First-principles data

W in the symmetric tilt Σ3(111)/[1-10] GB of fcc Ir, one solute per 0.77 nm² of boundary area / RPBE (remark: the same calculation in r2SCAN missed its lab check) / minimum segregation energy over all sites, relative to a substitutional site in bulk Ir (negative if bound) -0.07 eV